DFT results

formula	space group	theory	computed bandgap energy [eV]
AuGeP	P21/c	HSE06 hybrid DFT	0.73
CsFeMoO5	Pna21	HSE06 hybrid DFT	3.10